{"compound": "aqueous [MoO2(H3SiO4)2(H2O)2]", "system": "distorted octahedral, singlet, ligand bound by 2 O, protonated at O ×6; ligand, in any protonation state: silicate", "method": "B3LYP-D4/C-PCM with no outer waters", "bond distance R(Mo–O) to the ligand [Å]": 1.931, "Mo–oxo bond length [Å]": 1.701, "shortest molybdenum–water bond length [Å]": 2.363, "longest Mo–OH2 bond length [Å]": 2.373}
{"compound": "aqueous [Mo(NO3)(H2O)5]²⁺", "system": "octahedral, quartet, ligand bound by 1 O; ligand, in any protonation state: nitrate", "method": "B3LYP-D4/C-PCM with no outer waters", "bond distance R(Mo–O) to the ligand [Å]": 2.098, "shortest molybdenum–water bond length [Å]": 2.126, "longest Mo–OH2 bond length [Å]": 2.142}
{"compound": "neutral complex [MoO2(O2)(H2O)2] in water", "system": "roughly trigonal prismatic, singlet, ligand bound by 2 O; ligand, in any protonation state: peroxide", "method": "B3LYP-D4/C-PCM with no outer waters", "bond distance R(Mo–O) to the ligand [Å]": 1.951, "Mo–oxo bond length [Å]": 1.717, "bond length R(Mo–OH₂) [Å]": 2.213}
{"compound": "neutral complex [MoO2(H3SiO4)(OH)(H2O)2] in water", "system": "distorted octahedral, singlet, ligand bound by 1 O, protonated at O ×3; ligand, in any protonation state: silicate", "method": "B3LYP-D4/C-PCM with no outer waters", "bond distance R(Mo–O) to the ligand [Å]": 1.947, "Mo–oxo bond length [Å]": 1.704, "molybdenum–hydroxide bond length [Å]": 1.921, "bond length R(Mo–OH₂) [Å]": 2.391}